Computed values

Q: What does HSE06 on r2SCAN geometries give for an In atom (neighbours O at 2.08, 2.14, 2.26 and 2.31 Å; nearest metal Zn at 3.21 Å; 1.8 Å from the defect) with the most spin in its sphere at an O vacancy (charge +1; the missing O was bonded to 1 In, 1 Ga and 1 Zn; nearest metals In at 1.8 Å, Zn at 2.1 Å, Ga at 2.8 Å, In at 3.0 Å and Ga at 3.3 Å) in low-density a-InGaZnO₄ (ρ = 5.24 g/cm³) (remark: a learned potential made the glass; this form is never the stable one in HSE06)?
A: The integrated s spin density within the atom's PAW sphere is 0.185 electrons, the p-orbital spin population in the atom's PAW sphere is 0.087 electrons and the d component of the site-projected spin magnetisation (PAW sphere) is 0.005 electrons.